Computed values

[GGA-PBEsol] Dy1 Li1 Pd4 (F-43m), ε_biax = -1.5% in the (001) plane (remark: doubtful: the cells may be in different spin or electronic states, so their differences needn't come from the stated change): density of states within about 0.2 eV of the Fermi level = 1.925 states/eV per atom, spin polarisation near the Fermi level = -68.18 %, largest spin moment on one atom = 4.649 μB, energy relative to the unstrained cell = -42.27 meV/atom, mean in-plane stress, positive in tension = -2.746 GPa
[GGA-PBE] Ge1 Si1 Ti2 V2 (P4mm): density of states within about 0.2 eV of the Fermi level = 0.585 states/eV per atom
[GGA-PBE] C15b HfNi5, at a pressure of 10 GPa: density of states within about 0.2 eV of the Fermi level = 1.071 states/eV per atom, spin polarisation near the Fermi level = -13.38 %, largest spin moment on one atom = 0.174 μB
[GGA-PBE] In2 Te3, 2D sheet, in-plane strain: +2%, biaxial (remark: doubtful): density of states within about 0.2 eV of the Fermi level = 0.394 states/eV per atom
[GGA-PBEsol] TaVSe5 (I4mm): density of states within about 0.2 eV of the Fermi level = 0.670 states/eV per atom
[PW91] Au1 Cu1 Si4 Zr2 (P-4m2): density of states within about 0.2 eV of the Fermi level = 0.423 states/eV per atom
[WC] Au2 Ba1 O4 Sn1 (P-3m1), in the unit cell of Au2PbSnO4 (remark: doubtful): density of states within about 0.2 eV of the Fermi level = 0.658 states/eV per atom
[GGA-PBE] B2 AlNi (Pm-3m): density of states within about 0.2 eV of the Fermi level = 0.425 states/eV per atom, mean Fermi velocity = 7.260 10⁵ m/s
[TPSS] Co1 O2 Zn1 (P3m1), ε_biax = +1.5% in the (0001) plane (remark: not the ground state; doubtful): density of states within about 0.2 eV of the Fermi level = 0.029 states/eV per atom, spin polarisation near the Fermi level = -45.88 %
[GGA-PBE] Fe1 Mn1 Ni2 (C2/m), uniaxial strain ε = +1% along [100] (remark: not the ground state): density of states within about 0.2 eV of the Fermi level = 1.498 states/eV per atom, mean Fermi velocity = 2.210 10⁵ m/s, spin polarisation near the Fermi level = 5.25 %, largest spin moment on one atom = 2.145 μB, energy relative to the unstrained cell = 0.901 meV/atom, uniaxial stress, positive in tension = 2.890 GPa
[GGA-PBEsol] Al2 C1 Hg1 Si1 (P3m1), at a pressure of 3 GPa (remark: doubtful): density of states within about 0.2 eV of the Fermi level = 0.352 states/eV per atom
[r²SCAN] FeCo9 (Amm2), -3% uniaxial strain along [010]: density of states within about 0.2 eV of the Fermi level = 0.872 states/eV per atom, spin polarisation near the Fermi level = -70.63 %, largest spin moment on one atom = 2.813 μB
[LDA] C1 Si1 (P-6m2): density of states within about 0.2 eV of the Fermi level = 0.287 states/eV per atom, mean Fermi velocity = 10.76 10⁵ m/s, energy relative to the R3m structure = 1265 meV/atom
[GGA-PBEsol] ThCr2Si2-type BaPd2As2 (I4/mmm), in the unit cell of CaPd2As2: density of states within about 0.2 eV of the Fermi level = 0.398 states/eV per atom
[WC] Ca1 Cd1 Zn1 (Ima2), ε_biax = +3% in the (001) plane: density of states within about 0.2 eV of the Fermi level = 0.609 states/eV per atom
[GGA-PBE] Ga3AlAsSb3 (P3m1), +1% biaxial strain in the (10-10) plane: density of states within about 0.2 eV of the Fermi level = 0.039 states/eV per atom, energy relative to the unstrained cell = 1.713 meV/atom, mean in-plane stress, positive in tension = 1.021 GPa